| formula | symmetry | system | functional | electron affinity [eV] | lab value |
|---|---|---|---|---|---|
| PtSnS2Se2 | P2/m, no. 10 | 2D slab, 3 monolayers | LDA | 5.06 | - |
| CaYAsS | P4/mmm | (110) surface, 8.5 Å film | PBEsol | 3.62 | - |
| (11-20)-oriented Al3As2Sb surface | P3m1, no. 156 | 8.3 Å thick film | PBEsol | 4.32 | - |
| SnSi2Ge3 | I-4m2 | (100) surface, 8.1 Å film, hydrogen-capped | PBE | 3.48 | - |
| (010)-oriented AlIn2As2Sb surface | Imm2, no. 44 | 6.4 Å thick film | PBE | 4.49 | - |
| (11-20)-oriented ordered In0.5Ga0.5N surface | P3m1, no. 156 | 8.4 Å thick film | PBEsol | 4.70 | - |
| (001)-oriented titania-II surface | Pbcn, no. 60 | 9.8 Å thick film | PBEsol | 4.44 | TiO2 (phase not stated): electron affinity = 4.2 eV (approximate, solar cell photoanode) |
| (010)-oriented SiGe2N4 surface | P21/m, no. 11 | 4.5 Å thick film | PBE0@PBE | 4.70 | - |
| (100)-oriented perovskite magnesium metagermanate surface | Pnma, no. 62 | 5.1 Å thick film | PBEsol+D3(BJ) | 3.98 | - |
| BiSbTe3 | C2/m, no. 12 | 2D slab, 2 monolayers | HSE06@PBE | 4.17 | - |
| boron subarsenide (B6As) | - | (10-11) slab, 9.7 Å thick film | PBE | 5.21 | - |
| (001)-oriented lithium metaaluminate surface | P41212, no. 92 | 9.4 Å thick film | LAK | 2.30 | - |